Computed values

crystal & case & method & remark & initial-state part of the S 2p shift (relative to the same atom without the defect) [eV] & final-state (screening) part of the S 2p shift (relative to the same atom without the defect) [eV] \\
\hline
amorphous Al₂O₃/monolayer MoS₂ stack & S atom (bonded to 3 Mo at 2.36 to 2.37 Å; 3.2 Å from the defect's centre; 1.4 Å into the monolayer MoS2 from the other interface) at an S vacancy (charge -2; spin moment 2 μB; 1.6 Å into the monolayer MoS2 from the interface) in a stack & PBEsol ΔSCF on HSE06+D3(BJ) geometries & atoms' shifts narrowly missed their lab check; one small model of the interface & -1.17 & 0.16 \\